{"compound": "EuGa2(SeO3)4", "space_group": "#10", "system": "Mössbauer hyperfine parameters of 151Eu", "method": "r2SCAN", "Eu Mössbauer isomer shift with respect to EuF3 [mm/s]": -14.2, "e²qQ for Eu [mm/s]": 6.88, "EFG tensor eigenvalue V_zz for Eu [×10²¹ V/m²]": 5.48, "EFG asymmetry (Eu)": 0.99}
{"compound": "EuCu", "space_group": "#221", "system": "Mössbauer hyperfine parameters of 151Eu", "method": "r2SCAN", "Eu Mössbauer isomer shift with respect to EuF3 [mm/s]": -5.4, "e²qQ for Eu [mm/s]": 0.00}
{"compound": "RbEuS2", "space_group": "R-3m", "system": "151Eu Mössbauer spectrum", "method": "r²SCAN+rVV10", "Eu Mössbauer isomer shift with respect to EuF3 [mm/s]": -2.0}
{"compound": "Fr2EuBr4", "space_group": "#139", "system": "Mössbauer hyperfine parameters of 151Eu", "method": "r²SCAN+rVV10", "Eu Mössbauer isomer shift with respect to EuF3 [mm/s]": -13.0, "e²qQ for Eu [mm/s]": -2.25, "EFG tensor eigenvalue V_zz for Eu [×10²¹ V/m²]": -1.79, "EFG asymmetry (Eu)": 0.00}
{"compound": "EuPd2Ge", "space_group": "#62", "system": "Mössbauer hyperfine parameters of 151Eu", "method": "r2SCAN", "Eu Mössbauer isomer shift with respect to EuF3 [mm/s]": -6.6, "e²qQ for Eu [mm/s]": 12.31, "EFG tensor eigenvalue V_zz for Eu [×10²¹ V/m²]": 9.79, "EFG asymmetry (Eu)": 0.54}
{"compound": "NaEuP2O7", "space_group": "#14", "system": "Mössbauer hyperfine parameters of 151Eu", "method": "r2SCAN", "Eu Mössbauer isomer shift with respect to EuF3 [mm/s]": 0.4}
{"compound": "Eu2Ir3Ga9", "space_group": "#63", "system": "Mössbauer hyperfine parameters of 151Eu", "method": "r2SCAN", "Eu Mössbauer isomer shift with respect to EuF3 [mm/s]": -8.0, "e²qQ for Eu [mm/s]": -3.44, "EFG tensor eigenvalue V_zz for Eu [×10²¹ V/m²]": -2.74, "EFG asymmetry (Eu)": 0.22}
{"compound": "EuAgSeF", "space_group": "#129", "system": "Mössbauer hyperfine parameters of 151Eu", "method": "r2SCAN", "Eu Mössbauer isomer shift with respect to EuF3 [mm/s]": -13.3, "e²qQ for Eu [mm/s]": 7.48, "EFG tensor eigenvalue V_zz for Eu [×10²¹ V/m²]": 5.95, "EFG asymmetry (Eu)": 0.00}